Calculations on a (0001) film of MnIr2Al4 (about 13 Å thick (on the ordered crystal's own axes), with In for the outermost Al) with DFT-LDA yield a magnetization M of 0.4 μB per atom. With GGA-PBEsol, we obtain for Ba2PtCu (R3m) a softest optical mode frequency at q = 0 (negative if unstable) of 54.16 1/cm. With GGA-PBEsol, we obtain for V_N^{0} (site 6 of 7) in YSc5InN7 (Cm) (28-atom cell, from the pure elements) an energy of formation of 2.0 eV. Calculations on Cs2CeI3Br3 (P1) with SOGGA yield a formation enthalpy of -1.7 eV per atom. With GGA-PBEsol, we obtain for a (010) slab of carborundum (Amm2) (6.3 Å film) a workfunction of 4.5 eV. Measurements on SiC (hexagonal, P63mc) find a work function of 4.4 eV (300 K). With GGA-PBEsol, we obtain for Ge substituting for Nb in KNaLaNbO5 (P4/nmm) (1 in 4) a M_tot per cell of 1 μB and a maximum site-projected spin moment of 0.202 μB. With GGA-PBEsol, we obtain for a (10-10) slab of CoNi3 (R-3m) (6.4 Å film) a density of states within about 0.2 eV of the Fermi energy of 1.470 states/eV per atom, a spin polarisation near the Fermi level of -78.30 % and a maximum site-projected spin moment of 1.899 μB.